First-principles data

Ba2LaO6Ta (space group C2/m), biaxially strained by -3% in the (001) plane by DFT (PBEsol) => calculated smallest direct gap 3.699 eV